At the DFT (r2SCAN) level, RuNiAl3 (I4mm) shows a mean density of states in a window of roughly ±0.4 eV centred on E_F of 0.267 states/eV per atom.
At the PBE+D4 level, a Bi(Sb)^{×} center (site 3 of 3) in BiSb3Te6 (Cm) (simulation box of 30 atoms) shows a mean density of states in a window of roughly ±0.4 eV centred on E_F of 0.183 states/eV per atom.
At the DFT (r2SCAN) level, PbInNb6 (Pm-3) shows a mean density of states in a window of roughly ±0.4 eV centred on E_F of 1.187 states/eV per atom, a highest Γ-point phonon frequency of the simulation cell of 195.2 cm^-1 and an enthalpy of mixing ΔH_mix from the Pm-3n end members Nb3Pb and Nb3In of 2.323 meV atom⁻¹.
At the DFT (PBEsol) level, a Sn(Al) center (site 3 of 7) in ordered Ta0.5Nb0.5Al3 (C2/m) (4.17% Sn-doped) shows a mean density of states in a window of roughly ±0.4 eV centred on E_F of 0.189 states/eV per atom.
At the DFT (PBE) level, the (11-20) face of hexagonal manganese telluride (6.3 Å slab) (remark: not the ground state) shows a mean density of states in a window of roughly ±0.4 eV centred on E_F of 0.669 states/eV per atom, a degree of spin polarisation around E_F of -6.12 % and a maximum local spin moment of 3.993 μ_B.
At the LAK level, a Ni(Cu) center in CuSrP (P63/mmc) (12.5% Ni-doped) shows a mean density of states in a window of roughly ±0.4 eV centred on E_F of 0.151 states/eV per atom.
According to DFT (PBEsol), MoWTaN3 (P3m1) has a mean density of states in a window of roughly ±0.4 eV centred on E_F of 0.485 states/eV per atom.
At the DFT (LDA) level, an Al(Si) center (next to 3 Ge and 1 Si) in ordered Sn0.5Ge0.125Si0.375 (R3m) (+1% biaxial strain in the (0001) plane, 1/12 doping) shows a mean density of states in a window of roughly ±0.4 eV centred on E_F of 0.161 states/eV per atom.
At the DFT (r2SCAN) level, a Zn(Al) center in D019 yttrium trialuminide (P63/mmc) (1/18 substitution) shows a mean density of states in a window of roughly ±0.4 eV centred on E_F of 0.340 states/eV per atom.
At the DFT (PBEsol) level, V2W2ScHf (Imm2) shows a mean density of states in a window of roughly ±0.4 eV centred on E_F of 1.502 states/eV per atom.
According to DFT (PBEsol), a neutral Ge vacancy (next to 3 Ge and 1 Sn) in SnSiGe2 (P3m1) (36-atom cell) has a mean density of states in a window of roughly ±0.4 eV centred on E_F of 0.183 states/eV per atom.
According to DFT (PBEsol), a Hf(Zr)^{×} center in ZrHfCN (P3m1) (simulation box of 36 atoms) has a mean density of states in a window of roughly ±0.4 eV centred on E_F of 0.312 states/eV per atom.
According to r2SCAN+rVV10, an Al(Ni) center in L10 NiCu (P4/mmm) (1/16 substitution) (remark: doubtful) has a mean density of states in a window of roughly ±0.4 eV centred on E_F of 0.916 states/eV per atom.
According to vdW-DF-C09, a P(Si) center (next to 2 C) in GeSi3C3Sn (Cm) (16.7% P-doped) has a mean density of states in a window of roughly ±0.4 eV centred on E_F of 0.136 states/eV per atom.
According to rVV10, a Te(Br) center in CuBrI (P-4m2) (1/8 substitution) has a mean density of states in a window of roughly ±0.4 eV centred on E_F of 0.902 states/eV per atom.
According to r2SCAN+SOC, W2TaSi6 (C2/m) has a mean density of states in a window of roughly ±0.4 eV centred on E_F of 0.209 states/eV per atom.
According to DFT (PBE), a Bi(Sn) center in SnIn3Au2 (R3m) (1/4 substitution) has a mean density of states in a window of roughly ±0.4 eV centred on E_F of 0.358 states/eV per atom.
At the DFT (r2SCAN) level, B2 WTa shows a mean density of states in a window of roughly ±0.4 eV centred on E_F of 0.665 states/eV per atom, a direction-averaged Drude plasma frequency of 8.238 eV and an orientation-averaged ρλ product of 6.098 10⁻¹⁶ Ω m².
At the optB88-vdW level, titanium monosilicide (Cmmm) shows a mean density of states in a window of roughly ±0.4 eV centred on E_F of 0.585 states/eV per atom.
According to revTPSS, a V(Nb)^{×} center in NbTi2CN2 (P3m1) (simulation box of 24 atoms) has a mean density of states in a window of roughly ±0.4 eV centred on E_F of 0.337 states/eV per atom.
At the DFT (PBEsol) level, a Sb(Se) center (site 1 of 2) in W2NbTiS4Se4 (P-6m2) (25% Sb-doped) shows a mean density of states in a window of roughly ±0.4 eV centred on E_F of 0.525 states/eV per atom.
At the DFT (PBEsol) level, a Ge(Si) center (next to 1 Mo, 6 Si, 4 Ti and 1 W) in MoWTi2Si4 (Pmm2) (+1.5% biaxial strain in the (001) plane (indexed on the ordered cell), 25% Ge doping) shows a mean density of states in a window of roughly ±0.4 eV centred on E_F of 0.462 states/eV per atom.
At the rSCAN level, an In(Si) center (site 2 of 4) in ordered Zr0.75Ti0.25Si (Pm) (1/16 substitution) shows a mean density of states in a window of roughly ±0.4 eV centred on E_F of 0.345 states/eV per atom.
At the revTPSS level, Al2Mg (I4/mmm) shows a mean density of states in a window of roughly ±0.4 eV centred on E_F of 0.415 states/eV per atom.
At the DFT (PBE) level, a V(Ga)^{×} center in GaAu2Li4As (R3m) (simulation box of 32 atoms) shows a mean density of states in a window of roughly ±0.4 eV centred on E_F of 0.225 states/eV per atom.
At the DFT (PBE) level, a Si(C)^{×} center (next to 3 Mo and 1 Si) in MoSi2C3 (P3m1) (simulation box of 24 atoms) shows a mean density of states in a window of roughly ±0.4 eV centred on E_F of 0.338 states/eV per atom.
According to DFT (LDA), CoNi3Si8 (Cmmm) has a mean density of states in a window of roughly ±0.4 eV centred on E_F of 0.196 states/eV per atom.
At the DFT (PBEsol) level, MnVO4 (Cmmm) shows a mean density of states in a window of roughly ±0.4 eV centred on E_F of 0.446 states/eV per atom, a degree of spin polarisation around E_F of -19.59 % and a maximum local spin moment of 2.259 μ_B.
At the DFT (PBEsol) level, MgAgSb (F-43m) shows a mean density of states in a window of roughly ±0.4 eV centred on E_F of 0.154 states/eV per atom.
At the DFT (PBE) level, a neutral Ni vacancy in Ni3Sn (P63/mmc) (24-atom cell) shows a mean density of states in a window of roughly ±0.4 eV centred on E_F of 0.828 states/eV per atom.
According to PBE+D3(BJ), a Se(Sn)^{×} center in SnTaSe4 (P-3m1) (simulation box of 24 atoms) has a mean density of states in a window of roughly ±0.4 eV centred on E_F of 0.316 states/eV per atom.
At the DFT (PBE) level, Sn substituting for As in LiFeAs (P4/nmm) (1 in 8) shows a mean density of states in a window of roughly ±0.4 eV centred on E_F of 0.635 states/eV per atom, a degree of spin polarisation around E_F of -11.88 %, a total spin moment per cell of 12.63 μ_B and a maximum local spin moment of 1.680 μ_B.